1. potassium dioxodithiomolybdate (C2/c), (0 0 1) slab, thickness t = 12.3 Å: r2SCAN+rVV10 E_vac − E_CBM 3.6 eV